Simulation summary

We ran r2SCAN on HSE06 geometries on the (Mg_Hf + Ti_Hf) complex in ferroelectric orthorhombic hafnium(IV) oxide (charge -1, spin 1/2, about C1 symmetry, nucleus: O with 3 Hf at 2.05 to 2.15 Å, 2.76 Å from the atom with the most spin) (remark: this charge is never the stable one; the electron may be partly the host's own; in a test radical the isotropic part was over 25% off the all-electron value) and found that its isotropic ¹⁷O hyperfine coupling a is -5.81 MHz and its axial ¹⁷O hyperfine coupling b (A∥ = a + 2b) is -4.66 MHz.
When the (Si_Al + Zn_Al) complex in sapphire (aluminum(III) oxide) (charge +1, spin 1/2, about C1 symmetry, nucleus: O with 3 Al at 1.87 to 1.95 Å and 1 Zn at 1.92 Å, 3.91 Å from the atom with the most spin) is calculated with r2SCAN on HSE06 geometries (remark: in a test radical the isotropic part was over 25% off the all-electron value), the isotropic ¹⁷O hyperfine coupling a is -29.1 MHz and the axial ¹⁷O hyperfine coupling b (A∥ = a + 2b) is -27.5 MHz.
When the (N_O + Nb_Zr) complex in baddeleyite (zirconium(IV) oxide) (charge -1, spin 1/2, on the O site with 4 Zr at a mean 2.21 Å, about C1 symmetry, nucleus: O with 3 Zr at 2.16 to 2.26 Å and 1 Nb at 2.20 Å, 2.2 Å from the atom with the most spin) is calculated with DFT-HSE06, the isotropic ¹⁷O hyperfine coupling a is -0.24 MHz, the axial ¹⁷O hyperfine coupling b (A∥ = a + 2b) is -3.73 MHz, the quadrupole coupling eQVzz/h of ¹⁷O is -1.06 MHz, the field-gradient asymmetry η is 0.31, the net spin on the atom (in its Voronoi cell) is 0.036 electrons and the net p spin on the atom (in its PAW sphere) is 0.009 electrons.